DFT results

r2SCAN with spin–orbit coupling predicts that LiZnF3 (R3c) has a VB spin splitting of 0.00 meV and a spin-orbit-induced spin splitting in the conduction band of 0.00 meV.
r2SCAN with spin–orbit coupling predicts that Ba6SbP3 (P2_1/m) has a VB spin splitting of 0.00 meV, a VB spin-splitting coefficient α of 0.00 eV Å, a spin-orbit-induced spin splitting in the conduction band of 0.00 meV and a spin-splitting parameter α of the conduction band of 0.00 eV Å.
r2SCAN with spin–orbit coupling gives SrAl2(SeO3)4 (P-1) a VB spin splitting of 0.00 meV, a VB spin-splitting coefficient α of 0.00 eV Å, a spin-orbit-induced spin splitting in the conduction band of 0.00 meV and a spin-splitting parameter α of the conduction band of 0.00 eV Å.
r2SCAN with spin–orbit coupling predicts that K2MgSn2S6 (C2/m) has a VB spin splitting of 0.00 meV, a VB spin-splitting coefficient α of 0.00 eV Å, a spin-orbit-induced spin splitting in the conduction band of 0.00 meV and a spin-splitting parameter α of the conduction band of 0.00 eV Å.
r2SCAN with spin–orbit coupling gives strontianite (SrCO3) a VB spin splitting of 0.00 meV, a VB spin-splitting coefficient α of 0.00 eV Å, a spin-orbit-induced spin splitting in the conduction band of 0.00 meV and a spin-splitting parameter α of the conduction band of 0.00 eV Å.
r2SCAN with spin–orbit coupling gives Zn6VO4(PO4)3 (P1) a VB spin splitting of 0.00 meV and a spin-orbit-induced spin splitting in the conduction band of 0.00 meV.
r2SCAN with spin–orbit coupling predicts that BaTeO4 (I41/a) has a VB spin splitting of 0.00 meV, a VB spin-splitting coefficient α of 0.00 eV Å, a spin-orbit-induced spin splitting in the conduction band of 0.00 meV and a spin-splitting parameter α of the conduction band of 0.00 eV Å.
r2SCAN with spin–orbit coupling predicts that α-Ti(HAsO4)2·H2O has a VB spin splitting of 0.00 meV, a VB spin-splitting coefficient α of 0.00 eV Å, a spin-orbit-induced spin splitting in the conduction band of 0.00 meV and a spin-splitting parameter α of the conduction band of 0.00 eV Å.
r2SCAN with spin–orbit coupling predicts that Sr2MgBiP (Cmc2_1) has a VB spin splitting of 7 meV, a VB spin-splitting coefficient α of 0.49 eV Å and a spin-orbit-induced spin splitting in the conduction band of 0.00 meV.
r2SCAN with spin–orbit coupling predicts that Lu4O4Se3 (Amm2) has a VB spin splitting of 0.00 meV, a spin-orbit-induced spin splitting in the conduction band of 0.00 meV and a spin-splitting parameter α of the conduction band of 0.12 eV Å.
r2SCAN with spin–orbit coupling predicts that K2H(BH4) (Imm2) has a VB spin splitting of 0.00 meV and a spin-orbit-induced spin splitting in the conduction band of 0.00 meV.
r2SCAN with spin–orbit coupling gives C18H48Si4Sn (R3) a VB spin splitting of 86 meV and a spin-orbit-induced spin splitting in the conduction band of 0.00 meV.
r2SCAN with spin–orbit coupling predicts that C13H11NO4 (P-1) has a VB spin splitting of 0.00 meV, a VB spin-splitting coefficient α of 0.00 eV Å, a spin-orbit-induced spin splitting in the conduction band of 0.00 meV and a spin-splitting parameter α of the conduction band of 0.00 eV Å.
r2SCAN with spin–orbit coupling predicts that Ba3ScSb3 (P21/c) has a VB spin splitting of 0.00 meV, a VB spin-splitting coefficient α of 0.00 eV Å, a spin-orbit-induced spin splitting in the conduction band of 0.00 meV and a spin-splitting parameter α of the conduction band of 0.00 eV Å.
r2SCAN with spin–orbit coupling gives Ca2YAgSe4 (P2/m) a VB spin splitting of 0.00 meV, a VB spin-splitting coefficient α of 0.00 eV Å, a spin-orbit-induced spin splitting in the conduction band of 0.00 meV and a spin-splitting parameter α of the conduction band of 0.00 eV Å.
r2SCAN with spin–orbit coupling gives Ca3BiP (C2/c) a VB spin splitting of 0.00 meV, a VB spin-splitting coefficient α of 0.00 eV Å, a spin-orbit-induced spin splitting in the conduction band of 0.00 meV and a spin-splitting parameter α of the conduction band of 0.00 eV Å.